DFT results

crystal  case  method  remark  diffusion cross-section Q⁽¹⁾ at E = 100 eV [Å²]  diffusion cross-section Q⁽¹⁾ at E = 300 eV [Å²]  diffusion cross-section Q⁽¹⁾ at E = 1000 eV [Å²]  diffusion cross-section Q⁽¹⁾ at E = 3000 eV [Å²]
isolated neutral P–Sn atom pair  lowest electronic state found, classical scattering by the repulsive part of the potential, by centre-of-mass energy  scalar-relativistic PBE0  not checked against measurements  4.01  2.42  1.27  0.607
isolated neutral H–Hf atom pair  lowest electronic state found, classical scattering by the repulsive part of the potential, by centre-of-mass energy  scalar-relativistic LDA  not checked against measurements  1.17  0.568  0.222  0.0821
isolated neutral Na–Tc atom pair  lowest electronic state found, classical scattering by the repulsive part of the potential, by centre-of-mass energy  scalar-relativistic CCSD(T)  not checked against measurements; less sure, as one determinant describes the pair poorly  3.43  1.94  0.959  0.453
an isolated pair of neutral Al and Kr atoms  lowest electronic state found, classical scattering by the repulsive part of the potential, by centre-of-mass energy  scalar-relativistic MP2  not checked against measurements  3.79  2.05  1.00  0.457